* Y5NiPb3 (P6_3/mcm, No. 193), neutral nickel vacancy defect (Vac(Ni)), pure-element reservoirs, 36-atom supercell: PBEsol formation energy 0.27 eV
* Mo2SSe2Te (Pmn2_1, No. 31), neutral molybdenum vacancy defect (Vac(Mo)) (next to 3 S and 3 Se), pure-element reservoirs, 24-atom supercell: r2SCAN+rVV10 formation energy 5.41 eV
* Pt9Cu3B5 (P-62m), neutral Cu vacancy, 34-atom cell, from the pure elements: r2SCAN+SOC (remark: doubtful: it includes the strain energy of another functional's geometry) formation energy 0.45 eV
* RuCu4Al5 (Cm, No. 8), neutral copper-on-aluminum antisite (Cu(Al)) (next to 5 Cu and 1 Ru), pure-element reservoirs, 30-atom supercell: PET-MAD-S 1.6 (machine-learned potential) (remark: doubtful: a label or description may not fit the structure that was computed) formation energy 0.89 eV
* ScF3 (R-3c), neutral F interstitial, 32-atom cell, Sc-rich: HSE06 (remark: doubtful: it includes the strain energy of another functional's geometry) formation energy 6.67 eV
* Au5Ag (P4/mmm), neutral Au vacancy (site 2 of 3), 24-atom cell, Ag-rich: HSE06 (remark: doubtful: it includes the strain energy of another functional's geometry) formation energy 0.54 eV
* Ba2Au4Zn3Ga (P-4m2, No. 115), neutral hydrogen at an interstitial site (H(i)), pure-element reservoirs, 30-atom supercell: r2SCAN formation energy 0.13 eV
* Mg2FeTaO6 (R3, No. 146), neutral tantalum-on-iron antisite (Ta(Fe)), pure-element reservoirs, 40-atom supercell: PBEsol (remark: not the ground state) formation energy -4.23 eV
* SnSiGe2 (Amm2), neutral Ge-on-Sn antisite (next to 4 Ge), 32-atom cell, from the pure elements: PBEsol formation energy -0.03 eV
* Al7PSb6 (I-4m2, No. 119), neutral phosphorus-on-aluminum antisite (P(Al)) (site 1 of 4), pure-element reservoirs, 28-atom supercell: HSE06 (remark: doubtful: it includes the strain energy of another functional's geometry) formation energy 2.41 eV
* PtSTe (C2/m, No. 12), neutral platinum vacancy defect (Vac(Pt)), pure-element reservoirs, 36-atom supercell: HSE06+D3(BJ) (remark: doubtful: it includes the strain energy of another functional's geometry) formation energy 3.17 eV
* Cd2HgTe3 (Cm, No. 8), neutral tellurium vacancy defect (Vac(Te)) (site 1 of 6), pure-element reservoirs, 36-atom supercell: r2SCAN+SOC (remark: doubtful: it includes the strain energy of another functional's geometry) formation energy 2.74 eV
* MgZn3Si2O8 (C2), neutral Zn vacancy (site 1 of 2), 28-atom cell, from the pure elements: SCAN+rVV10 (remark: doubtful: it includes the strain energy of another functional's geometry) formation energy 7.11 eV
* Ta2CoAl3 (P63/mmc), neutral Co vacancy, 36-atom cell, from the pure elements: r2SCAN formation energy 2.12 eV
* Ag2CrGaF8 (Cmmm, No. 65), neutral fluorine vacancy defect (Vac(F)) (next to 1 Cr), pure-element reservoirs, 24-atom supercell: vdW-DF-cx (remark: doubtful: it includes the strain energy of another functional's geometry) formation energy 4.36 eV
* MoMn2B4 (Immm, No. 71), neutral boron vacancy defect (Vac(B)) (3-fold site), pure-element reservoirs, 35-atom supercell: r2SCAN formation energy 0.26 eV
* Zr2RuGe2 (P4/mbm, No. 127), neutral native ruthenium interstitial (Ru(i)), pure-element reservoirs, 30-atom supercell: r2SCAN formation energy 1.47 eV
* Mg2Ir5ZnB2 (P4/mbm, No. 127), neutral iridium-on-zinc antisite (Ir(Zn)), pure-element reservoirs, 40-atom supercell: PBEsol (remark: doubtful) formation energy 1.56 eV
* Na2MnZrSe4 (P2/m, No. 10), neutral native zirconium interstitial (Zr(i)), pure-element reservoirs, 32-atom supercell: PET-OMat-S (machine-learned potential) (remark: not the ground state) formation energy -0.78 eV
* Au3In (Pm-3m, No. 221), neutral nitrogen at an interstitial site (N(i)), Au-rich limit, 32-atom supercell: PBEsol (remark: doubtful) formation energy 2.61 eV
* BaHf4S8 (R-3m, No. 166), neutral argon at an interstitial site (Ar(i)), pure-element reservoirs, 26-atom supercell: PET-OMat-S (machine-learned potential) formation energy 0.58 eV
* CdZn4Te5 (I-4, No. 82), neutral tellurium vacancy defect (Vac(Te)) (next to 1 Cd and 3 Zn), pure-element reservoirs, 30-atom supercell: r2SCAN formation energy 3.07 eV
* Sn8Ge2S9Se (P1), neutral S vacancy (site 9 of 9), 40-atom cell, from the pure elements: HSE06 (remark: doubtful: it includes the strain energy of another functional's geometry) formation energy 1.87 eV
* WMo5N6 (R32), neutral W vacancy, 48-atom cell, from the pure elements: LDA (remark: doubtful: it includes the strain energy of another functional's geometry) formation energy -0.38 eV
* Zr3NiCu2Al3 (P31m, No. 157), neutral copper-on-zirconium antisite (Cu(Zr)), pure-element reservoirs, 27-atom supercell: HSE06 (remark: doubtful: it includes the strain energy of another functional's geometry) formation energy 2.31 eV
* Hf5TiC2N4 (P-3m1, No. 164), neutral nitrogen vacancy defect (Vac(N)) (site 2 of 2), pure-element reservoirs, 36-atom supercell: PBEsol formation energy 3.38 eV
* In4AlP3As2 (Imm2, No. 44), neutral aluminum-on-phosphorus antisite (Al(P)) (next to 4 In), pure-element reservoirs, 30-atom supercell: HSE06 (remark: doubtful: it includes the strain energy of another functional's geometry) formation energy 3.31 eV
* In4GaAl2As7 (R3m, No. 160), neutral native indium interstitial (In(i)), pure-element reservoirs, 42-atom supercell: r2SCAN (remark: doubtful) formation energy 2.60 eV
* CdZn2SeTe2 (I-4m2, No. 119), neutral zinc-on-cadmium antisite (Zn(Cd)), pure-element reservoirs, 30-atom supercell: HSE06 (remark: doubtful: it includes the strain energy of another functional's geometry) formation energy -0.14 eV
* Rh4ZnGe2 (P4/mmm, No. 123), neutral rhodium vacancy defect (Vac(Rh)), pure-element reservoirs, 28-atom supercell: r2SCAN formation energy 1.40 eV
* PtPdCu6 (P4/mmm), neutral Pd-on-Pt antisite, 32-atom cell, from the pure elements: SevenNet-l3i5 (machine-learned potential) formation energy 0.19 eV
* Sr4Mg3 (P6/mmm, No. 191), neutral oxygen at an interstitial site (O(i)), Mg-rich limit, 42-atom supercell: r2SCAN formation energy -5.83 eV